{"compound": "CoAgCu2Al6", "space_group": "P3m1", "system": "uniaxially strained by -0.8% along [0001]", "method": "SevenNet-l3i5 (machine-learned potential)", "atomic volume [Å³/atom]": 15.3}
{"compound": "LiMg6MnO8", "space_group": "P4/mmm", "method": "MACE-MPA-0 (machine-learned potential)", "atomic volume [Å³/atom]": 9.7}
{"compound": "CdZnSe2", "space_group": "P63mc", "system": "+3% biaxial strain in the (0001) plane", "method": "Stillinger-Weber (force field)", "atomic volume [Å³/atom]": 26.0}
{"compound": "IrCu2Al", "space_group": "R3m", "method": "PBEsol", "atomic volume [Å³/atom]": 12.7}